Within DFT-r2SCAN, ordered Ga0.25Al0.75Sb0.25As0.75 (Pmm2) (remark: doubtful) is found to have a hole effective mass mh* harmonically averaged over directions of 0.330 mₑ. Within PET-OMat-S (machine-learned potential), BaCu2P2 (P4/nmm) (remark: without LO-TO splitting) is found to have a highest phonon wavenumber at q = 0 (without LO–TO splitting) of 269 cm-1. Within DFT-r2SCAN, FeCoNi2 (P4/mmm) is found to have a formation enthalpy of -0.1 eV/atom. Experiment gives Cu0.8Ni0.2 (alloy, Fm-3m) a resistivity of 26 μΩ cm (295 K, as received). Within DFT-PBEsol, Cu4Ni (C2/m) (remark: doubtful: it relaxed to a cell whose proportions differ from the given one's by over 8%) is found to have a bulk resistivity at room temperature of 2 uOhm cm. Within r2SCAN+rVV10, MnAu5 (P-62m) is found to have a formation enthalpy of -0.1 eV/atom. Within PET-OMAD-S (machine-learned potential), Y2ZrScP2 (Immm) (+1.6% biaxial strain in the (001) plane) is found to have a V/N of 21 A^3/atom. CaZrB4 (P6/mmm) was studied in rev-vdW-DF2, where its formation enthalpy equals -0.6 eV/atom. Within PET-OMAD-S (machine-learned potential), Zr5VN6 (P-3m1) (remark: not the ground state; without LO-TO splitting) is found to have a highest phonon wavenumber at q = 0 (without LO–TO splitting) of 577 cm-1. Sc2InAuO6 (P-1) was studied in DD-RSH-CAM, where its calculated Eg equals 4.3 eV. LaNiSb (F-43m) (cell parameters taken from LuNiSb) was studied in DFT (LDA), where its magnetic moment per atom equals 0.0 μB/atom. BaRh2AsP (I4mm) was studied in PBEsol+DMFT, where its largest screened d-shell local moment in the paramagnetic phase equals 0.086 μ_B, its instantaneous d-shell moment (maximum over sites) equals 1.208 μ_B and its quasiparticle mass enhancement 1/Z equals 1.068. Within MACE-MPA-0 (machine-learned potential), Ta3ZrVN5 (P3m1) is found to have a polycrystalline shear modulus in the Voigt-Reuss-Hill approximation of 89.59 GPa, a modulus of elasticity (Hill average) of 245.1 GPa, an elastic modulus C11 of 567.2 GPa, an elastic modulus C12 of 223.1 GPa, an elastic modulus C13 of 149.6 GPa and an elastic modulus C33 of 609.9 GPa. Within DFT-PBEsol, Cd3Hg2Se5 (I-4m2) (+2% uniaxial strain along [100]) is found to have a calculated Eg of 0.0 eV. Within DFT (LDA), Pb3CdS4 (C2/m) is found to have a hole effective mass mh* harmonically averaged over directions of 0.240 mₑ, a polycrystalline shear modulus in the Voigt-Reuss-Hill approximation of 30.11 GPa, a modulus of elasticity (Hill average) of 78.82 GPa, a ν_VRH of 0.309 and a polycrystalline longitudinal sound velocity of 3.764 km s⁻¹. SrV2O6 (C2/m) was studied in WC, where its calculated min. direct gap equals 2.693 eV. LaSnSbO6 (P312) was studied in DFT-PBEsol, where its polycrystalline shear modulus in the Voigt-Reuss-Hill approximation equals 55.06 GPa, its modulus of elasticity (Hill average) equals 145.5 GPa, its elastic modulus C11 equals 247.1 GPa, its elastic modulus C12 equals 125.7 GPa and its elastic modulus C13 equals 92.67 GPa.